gas-phase reaction MgCl(SMe) → MgCl + SMe | a collision-limit estimate on ωB97M(2)//PBE0-D3(BJ) (remark: not checked against measurements) | log10 of the upper-bound first-order rate constant (s⁻¹) in the high-pressure limit at 200 °C: -15.5 | log10 of the upper-bound first-order rate constant (s⁻¹) in the high-pressure limit at 300 °C: -9.8 | log10 of the upper-bound first-order rate constant (s⁻¹) in the high-pressure limit at 400 °C: -5.8
Sc-doped wurtzite AlN with Sc on 33.3% of cation sites, (0001) film, ε_xx = ε_yy = +2%, single SQS cell (Al32Sc16N48) | DFT-PBEsol (remark: not checked against measurements) | v_L along c at constant D: 8.17 km/s
the reaction AlH2I* → AlH2* + I* on Al-terminated γ-TiAl(110) | r²SCAN+rVV10//rev-vdW-DF2 (remark: the same calculation in rev-vdW-DF2 missed its lab check; the slab's lower magnetic state isn't used) | transition-state energy referenced to the vapor-phase reactant: -2.05 eV
additional potassium atom in the amorphous Zn2SiO4 matrix, E_F = (E_VBM + E_CBM)/2 | PBEsol on r²SCAN geometries (remark: not checked against measurements; a learned potential made the glass) | preferred charge state: 1 e